First-principles data

| Crystal | Symmetry | Functional | Result |
|---|---|---|---|
| Y5Rh | C2/m, monoclinic | DFT (r2SCAN) | bulk resistivity times mean free path along the axis where the product is largest 44.3 ×10⁻¹⁶ Ω m² |
| Zr4IrZn | I422 | DFT (r2SCAN) | bulk resistivity times mean free path along the axis where the product is largest 26.0 ×10⁻¹⁶ Ω m² |
| MnCo2GaC | P4/mmm, tetragonal | DFT (r2SCAN) | bulk resistivity times mean free path along the axis where the product is largest 39.3 ×10⁻¹⁶ Ω m² |
| PuHSe | P-6m2, hexagonal | DFT (r2SCAN) | bulk resistivity times mean free path along the axis where the product is largest 512 ×10⁻¹⁶ Ω m²; current spin polarization 100 % |
| TiNiPt6 | P4/mmm | DFT (r2SCAN) | bulk resistivity times mean free path along the axis where the product is largest 11.5 ×10⁻¹⁶ Ω m² |
| Pd2InSb | P-6m2 | DFT (r2SCAN) | bulk resistivity times mean free path along the axis where the product is largest 18.2 ×10⁻¹⁶ Ω m² |
| Y2Zr3Ni4 | P21/c | DFT (r2SCAN) | bulk resistivity times mean free path along the axis where the product is largest 36.4 ×10⁻¹⁶ Ω m² |
| Zn3Al2 | Fddd, orthorhombic | DFT (r2SCAN) | bulk resistivity times mean free path along the axis where the product is largest 15.1 ×10⁻¹⁶ Ω m² |
| Y4Ni11In20 | C2/m | DFT (r2SCAN) | bulk resistivity times mean free path along the axis where the product is largest 63.2 ×10⁻¹⁶ Ω m² |
| CuGeAs2 | I-42d, tetragonal | DFT (r2SCAN) | bulk resistivity times mean free path along the axis where the product is largest 17.3 ×10⁻¹⁶ Ω m² |
| CaPt2In | P63/mmc | DFT (r2SCAN) | bulk resistivity times mean free path along the axis where the product is largest 19.1 ×10⁻¹⁶ Ω m² |
| Ti4Fe3Cu | P4/mmm, tetragonal | DFT (r2SCAN) | bulk resistivity times mean free path along the axis where the product is largest 15.8 ×10⁻¹⁶ Ω m²; current spin polarization 51 % |
| Nb2CS2 | R-3m | r²SCAN+rVV10 | bulk resistivity times mean free path along the axis where the product is largest 84.2 ×10⁻¹⁶ Ω m² |
| YMgInGa | Pmmm, orthorhombic | DFT (r2SCAN) | bulk resistivity times mean free path along the axis where the product is largest 17.1 ×10⁻¹⁶ Ω m² |
| Sc2CoPdGa4 | Amm2, orthorhombic | DFT (r2SCAN) | bulk resistivity times mean free path along the axis where the product is largest 27.0 ×10⁻¹⁶ Ω m² |
| MnAu6In | P4/mmm, tetragonal | DFT (r2SCAN) | bulk resistivity times mean free path along the axis where the product is largest 13.1 ×10⁻¹⁶ Ω m² |